Simulation summary

1. molybdenum monocarbide (space group P2<sub>1</sub>3): r²SCAN bulk elastic modulus 273 GPa